formula	symmetry	case	method	remark	result
fluorite-type BaF2	-	Ba vacancy (V_Ba) diffusion, 2- charge state	CCSD(T) embedded in RPA+	not checked against measurements	migration barrier for a nearest-neighbor hop of 4.38 Å 2.18 eV
alpha-quartz-type GaAsO4	P3121, No. 152	Si_As center	r2SCAN with HSE06 band edges	further charges may be stable	unpaired electron count at charge 0 1; unpaired electron count at charge -1 0.00